Simulation summary

Within r²SCAN+rVV10, TlYTeSe (R3m, rhombohedral) is found to have a magnetization M of 0.00 μ_B/atom.
Li3AgZn2In2Al2S10 (P1, triclinic) was studied in r²SCAN+rVV10, where its magnetization M equals 0.00 μ_B/atom.
Ti3MoN4 (Cmmm, orthorhombic) was studied in r²SCAN, where its magnetization M equals 0.00 μ_B/atom.
Within r²SCAN+U, Mn3In3TiSbO12 (R3, rhombohedral) is found to have a magnetization M of 0.00 μ_B/atom.